Computed values

## asymmetric 65° (-1 1 -8)/(7 1 2) GB in C11b-MoSi2
r²SCAN + Landauer transport results
remark: this method missed its lab check on pure metals' clean boundaries; a form of nearly equal energy has another resistance; sensitive to the cell, as the crystal has few channels
area-normalized resistance: 40.9 fΩ m²
average reflection probability R for electrons incident from the (-1 1 -8) grain: 84.8 %
average reflection probability R for electrons incident from the (7 1 2) grain: 82.1 %
conductance per area from the Landauer formula: 0.02037 ×10¹⁵ S/m²

## the (30-31)[1-210] symmetric tilt grain boundary in hcp Os
PBEsol + Landauer transport results
remark: the same calculation in r2SCAN missed its lab check
area-normalized resistance: 1.06 fΩ m²
mean probability of electron backscattering at the interface: 55.8 %
conductance per area from the Landauer formula: 0.5242 ×10¹⁵ S/m²

## asymmetric 61.9° grain boundary (1 -5 5)/(-7 -1 1) (Σ17) in L12 Al3Lu
PBEsol + Landauer transport results
remark: the same calculation in r2SCAN missed its lab check on pure metals' clean boundaries; may depend on the cell's size
area-normalized resistance: 1.73 fΩ m²
average reflection probability R for electrons incident from the (1 -5 5) grain: 50.9 %
average reflection probability R for electrons incident from the (-7 -1 1) grain: 51.1 %
conductance per area from the Landauer formula: 0.2953 ×10¹⁵ S/m²

## the hcp Ru(10-10) / 15.6 O atoms per nm² / hcp Ru(10-10) junction, listed from the bottom up, close-packed rows parallel
LAK + Landauer transport results
remark: the same calculation in r2SCAN missed its lab check on sharp joins of pure metals; an idealized interface
area-normalized resistance: 1.55 fΩ m²
mean probability of electron backscattering at the interface: 68.7 %
conductance per area from the Landauer formula: 0.4433 ×10¹⁵ S/m²

## Al-terminated θ-CuAl2(110) / 2 atomic planes of rock-salt TiN(001) / Al-terminated θ-CuAl2(110) junction, listed from the bottom up, matched at 5:12:5 surface cells, strained by up to 2.8%, each crystal's close-packed rows turned from the last one's by 16° then 16°
PBEsol + Landauer transport results
remark: the same calculation in r2SCAN missed its lab check on sharp joins of pure metals; an idealized interface; may not be converged
area-normalized resistance: 2.71 fΩ m²
mean probability of electron backscattering at the interface: 71.4 %
conductance per area from the Landauer formula: 0.2634 ×10¹⁵ S/m²

## Σ21 (541)[-111] symmetric tilt grain boundary in rock-salt TiN
PBEsol + Landauer transport results
remark: the same calculation in r2SCAN missed its lab check on pure metals' clean boundaries
area-normalized resistance: 0.788 fΩ m²
mean probability of electron backscattering at the interface: 49.9 %
conductance per area from the Landauer formula: 0.6340 ×10¹⁵ S/m²

## Σ3 (110)/(114)[1-10] asymmetric tilt grain boundary in L12 Al3Sc
r²SCAN + Landauer transport results
remark: this method missed its lab check on pure metals' clean boundaries; a lower structure may exist
area-normalized resistance: 1.50 fΩ m²
average reflection probability R for electrons incident from the (110) grain: 46.1 %
average reflection probability R for electrons incident from the (114) grain: 46.6 %
conductance per area from the Landauer formula: 0.3081 ×10¹⁵ S/m²

## hcp Ru(0001) / 7.1 C atoms per nm² / fcc Rh(111) junction, listed from the bottom up, strained by up to 0.3%, close-packed rows parallel
PBEsol + Landauer transport results
remark: the same calculation in r2SCAN missed its lab check on sharp joins of pure metals; an idealized interface; a lower structure may exist
area-normalized resistance: 0.522 fΩ m²
mean electron reflectance for upward incidence from the lower Ru: 43.9 %
mean reflection coefficient for electrons arriving from the top Rh layer: 55.9 %
conductance per area from the Landauer formula: 0.9568 ×10¹⁵ S/m²

## asymmetric 46.8° grain boundary (1 -12 8)/(14 -3 2) (Σ19) in bcc Mo
r²SCAN + Landauer transport results
remark: this method missed its lab check
area-normalized resistance: 0.949 fΩ m²
average reflection probability R for electrons incident from the (1 -12 8) grain: 52.6 %
average reflection probability R for electrons incident from the (14 -3 2) grain: 54.4 %
conductance per area from the Landauer formula: 0.5638 ×10¹⁵ S/m²

## Σ33 (118)[1-10] symmetric tilt grain boundary in bcc W
LAK + Landauer transport results
remark: the same calculation in r2SCAN missed its lab check
area-normalized resistance: 1.11 fΩ m²
mean probability of electron backscattering at the interface: 46.2 %
conductance per area from the Landauer formula: 0.4176 ×10¹⁵ S/m²

## junction of face-centered cubic copper (111) with ScAl(110) in the CsCl structure, listed from the bottom up, matched at 20:7 surface cells, strained by up to 0.9%, each crystal's close-packed rows turned from the last one's by 6°
r²SCAN + Landauer transport results
remark: this method missed its lab check on sharp joins of pure metals; an idealized interface
area-normalized resistance: 2.77 fΩ m²
mean electron reflectance for upward incidence from the lower Cu: 80.0 %
R̄ (incident from the upper ScAl): 42.7 %
conductance per area from the Landauer formula: 0.2219 ×10¹⁵ S/m²

## bcc W(110) / 1 atomic plane of bcc Mo(110) / bcc W(110) junction, listed from the bottom up, strained by up to 0.4%, close-packed rows parallel
r²SCAN + Landauer transport results
remark: this method missed its lab check on sharp joins of pure metals; an idealized interface
area-normalized resistance: 0.0991 fΩ m²
mean probability of electron backscattering at the interface: 7.42 %
conductance per area from the Landauer formula: 0.7481 ×10¹⁵ S/m²

## asymmetric 26.5° grain boundary (7 -12 4)/(-13 -6 2) (Σ19) in CsCl-type NiAl
PBEsol + Landauer transport results
remark: the same calculation in r2SCAN missed its lab check on pure metals' clean boundaries; a form of nearly equal energy has another resistance
area-normalized resistance: 0.438 fΩ m²
average reflection probability R for electrons incident from the (7 -12 4) grain: 31.8 %
average reflection probability R for electrons incident from the (-13 -6 2) grain: 30.5 %
conductance per area from the Landauer formula: 0.7114 ×10¹⁵ S/m²

## asymmetric [111] tilt grain boundary in fcc Ir with misorientation angle 38.2° and boundary planes (0 1 -1)/(-5 8 -3)
PBEsol + Landauer transport results
remark: the same calculation in r2SCAN missed its lab check
area-normalized resistance: 0.696 fΩ m²
average reflection probability R for electrons incident from the (0 1 -1) grain: 58.6 %
average reflection probability R for electrons incident from the (-5 8 -3) grain: 58.3 %
conductance per area from the Landauer formula: 0.8398 ×10¹⁵ S/m²

## the stacking fault on (0 0 1) with displacement vector 1/4[1 1 0] in C54 TiSi2, with a the shortest axis and c the longest
PBEsol + Landauer transport results
remark: the same calculation in r2SCAN missed its lab check on pure metals' clean boundaries
area-normalized resistance: 0.912 fΩ m²
mean probability of electron backscattering at the interface: 32.8 %
conductance per area from the Landauer formula: 0.3601 ×10¹⁵ S/m²

## the fcc Ir(111) / 4 atomic planes of CsCl-type RuAl(110) / fcc Ir(111) junction, listed from the bottom up, matched at 15:8:15 surface cells, strained by up to 2.2%, close-packed rows parallel, the two leads twinned
r²SCAN + Landauer transport results
remark: this method missed its lab check on sharp joins of pure metals; an idealized interface
area-normalized resistance: 2.09 fΩ m²
mean probability of electron backscattering at the interface: 79.5 %
conductance per area from the Landauer formula: 0.3810 ×10¹⁵ S/m²

## fcc Rh(111)/O/fcc Rh(111) junction with 7.1 O atoms per nm², listed from the bottom up, close-packed rows parallel, the two leads aligned
r²SCAN + Landauer transport results
remark: this method missed its lab check on sharp joins of pure metals; an idealized interface; it has moments that may be an artifact; a lower structure may exist
area-normalized resistance: 0.325 fΩ m²
mean probability of electron backscattering at the interface: 41.4 %
conductance per area from the Landauer formula: 1.273 ×10¹⁵ S/m²

## bcc W(110) / one sheet of 2H-TaS2 / bcc W(110) junction, listed from the bottom up, matched at 11:8:11 surface cells, strained by up to 2%, each crystal's close-packed rows turned from the last one's by 11° then 11°, taking the sheet's zigzag rows
PBEsol with spin–orbit coupling + Landauer transport results
remark: the same calculation in r2SCAN missed its lab check on sharp joins of pure metals; an idealized interface
area-normalized resistance: 7.87 fΩ m²
mean probability of electron backscattering at the interface: 85.9 %
conductance per area from the Landauer formula: 0.1092 ×10¹⁵ S/m²

## θ-CuAl2 (-7 -1 -4)/(-1 -2 3) 69° asymmetric GB
PBEsol + Landauer transport results
remark: the same calculation in r2SCAN missed its lab check on pure metals' clean boundaries; a lower structure may exist
area-normalized resistance: 0.779 fΩ m²
average reflection probability R for electrons incident from the (-7 -1 -4) grain: 42.7 %
average reflection probability R for electrons incident from the (-1 -2 3) grain: 45.1 %
conductance per area from the Landauer formula: 0.5642 ×10¹⁵ S/m²

## asymmetric 48.9° grain boundary (1 -4 0)/(-10 -2 7) (Σ51) in CsCl-type RuAl
PBEsol + Landauer transport results
remark: the same calculation in r2SCAN missed its lab check on pure metals' clean boundaries; without spin, though a magnetic state lies lower
area-normalized resistance: 1.63 fΩ m²
average reflection probability R for electrons incident from the (1 -4 0) grain: 67.8 %
average reflection probability R for electrons incident from the (-10 -2 7) grain: 69.2 %
conductance per area from the Landauer formula: 0.4193 ×10¹⁵ S/m²

## hcp/bcc Ru(0001)/Mo(110) heterointerface, listed from the bottom up, matched at 15:14 surface cells, strained by up to 1.4%, each crystal's close-packed rows turned from the last one's by 11°
LAK + Landauer transport results
remark: the same calculation in r2SCAN missed its lab check; an idealized interface
area-normalized resistance: 0.862 fΩ m²
mean electron reflectance for upward incidence from the lower Ru: 62.7 %
mean reflection coefficient for electrons arriving from the top Mo layer: 45.1 %
conductance per area from the Landauer formula: 0.6253 ×10¹⁵ S/m²

## the Σ11 (441)/(-2-25)[1-10] asymmetric tilt grain boundary in fcc Ag
LAK + Landauer transport results
remark: the same calculation in r2SCAN missed its lab check; a lower structure may exist; may depend on the cell's size
area-normalized resistance: 0.159 fΩ m²
average reflection probability R for electrons incident from the (441) grain: 13.8 %
average reflection probability R for electrons incident from the (-2-25) grain: 10.9 %
conductance per area from the Landauer formula: 0.7757 ×10¹⁵ S/m²

## Σ7 (41-50) twin boundary in WC-type MoP
PBEsol + Landauer transport results
remark: the same calculation in r2SCAN missed its lab check on pure metals' clean boundaries
area-normalized resistance: 3.15 fΩ m²
mean probability of electron backscattering at the interface: 66.1 %
conductance per area from the Landauer formula: 0.2094 ×10¹⁵ S/m²

## rock-salt TiN(001) / CsCl-type RuAl(110) junction, listed from the bottom up, matched at 4:3 surface cells, strained by up to 2.9%, each crystal's close-packed rows turned from the last one's by 11°
LAK + Landauer transport results
remark: the same calculation in r2SCAN missed its lab check on sharp joins of pure metals; an idealized interface
area-normalized resistance: 2.17 fΩ m²
mean electron reflectivity (incidence from the lower TiN): 70.4 %
R̄ (incident from the upper RuAl): 75.0 %
conductance per area from the Landauer formula: 0.3350 ×10¹⁵ S/m²

## bcc Mo(110) / Pnma Ru2Si(010) junction, listed from the bottom up, matched at 11:2 surface cells, strained by up to 0.4%, each crystal's close-packed rows turned from the last one's by 6°
LAK + Landauer transport results
remark: the same calculation in r2SCAN missed its lab check on sharp joins of pure metals; an idealized interface; may not be converged
area-normalized resistance: 1.50 fΩ m²
mean electron reflectance for upward incidence from the lower Mo: 65.3 %
R̄ (incident from the upper Ru2Si): 49.7 %
conductance per area from the Landauer formula: 0.3826 ×10¹⁵ S/m²

## Σ7 (321)[-111] symmetric tilt grain boundary in CsCl-type IrAl
PBEsol + Landauer transport results
remark: the same calculation in r2SCAN missed its lab check on pure metals' clean boundaries
area-normalized resistance: 5.70 fΩ m²
mean probability of electron backscattering at the interface: 65.1 %
conductance per area from the Landauer formula: 0.1142 ×10¹⁵ S/m²

## Al-terminated θ-CuAl2(110) / 7 atomic planes of Ta-terminated rock-salt TaN(111) / Al-terminated θ-CuAl2(110) junction, listed from the bottom up, matched at 3:7:3 surface cells, strained by up to 2.1%, each crystal's close-packed rows turned from the last one's by 17° then 17°
PBEsol + Landauer transport results
remark: the same calculation in r2SCAN missed its lab check on sharp joins of pure metals; an idealized interface; may not be converged; a lower structure may exist
area-normalized resistance: 3.31 fΩ m²
mean probability of electron backscattering at the interface: 75.2 %
conductance per area from the Landauer formula: 0.2270 ×10¹⁵ S/m²

## hcp Ru(0001) / C49 HfSi2(001) junction, listed from the bottom up, matched at 17:4 surface cells, strained by up to 1.8%, each crystal's close-packed rows turned from the last one's by 11°
PBEsol + Landauer transport results
remark: the same calculation in r2SCAN missed its lab check on sharp joins of pure metals; an idealized interface; may not be converged
area-normalized resistance: 3.34 fΩ m²
mean electron reflectance for upward incidence from the lower Ru: 87.7 %
R̄ (incident from the upper HfSi2): 50.8 %
conductance per area from the Landauer formula: 0.2073 ×10¹⁵ S/m²

## fcc silver(111) / fcc iridium(111), listed from the bottom up, matched at 12:13 surface cells, strained by up to 1.3%, each crystal's close-packed rows turned from the last one's by 16°
PBEsol + Landauer transport results
remark: the same calculation in r2SCAN missed its lab check; an idealized interface
area-normalized resistance: 0.705 fΩ m²
mean electron reflectance for upward incidence from the lower Ag: 24.8 %
mean reflection coefficient for electrons arriving from the top Ir layer: 65.7 %
conductance per area from the Landauer formula: 0.6425 ×10¹⁵ S/m²

## C11b WSi2(110)/C11b WSi2(110) contact with 7 atomic layers of Ta-terminated B1 TaN(111) inserted at the interface, listed from the bottom up, matched at 3:7:3 surface cells, strained by up to 3.4%, each crystal's close-packed rows turned from the last one's by 19° then 19°
r²SCAN + Landauer transport results
remark: this method missed its lab check on sharp joins of pure metals; an idealized interface; sensitive to the cell, as the crystal has few channels; a lower structure may exist
area-normalized resistance: 15.6 fΩ m²
mean probability of electron backscattering at the interface: 67.5 %
conductance per area from the Landauer formula: 0.04319 ×10¹⁵ S/m²

## the Σ3 (11-1)/(-1-15)[1-10] asymmetric tilt grain boundary in bcc Ta
PBEsol + Landauer transport results
remark: the same calculation in r2SCAN missed its lab check
area-normalized resistance: 0.461 fΩ m²
average reflection probability R for electrons incident from the (11-1) grain: 44.4 %
average reflection probability R for electrons incident from the (-1-15) grain: 45.9 %
conductance per area from the Landauer formula: 0.9797 ×10¹⁵ S/m²

## the bcc Mo(110) / about 15 Å of melt-quenched TaN / bcc Mo(110) junction, the lowest in energy of 3 small samples, listed from the bottom up, close-packed rows parallel
PBEsol + Landauer transport results
remark: the same calculation in r2SCAN missed its lab check on sharp joins of pure metals; a learned potential made the glass
area-normalized resistance: 5.24 fΩ m²
mean probability of electron backscattering at the interface: 86.2 %
conductance per area from the Landauer formula: 0.1646 ×10¹⁵ S/m²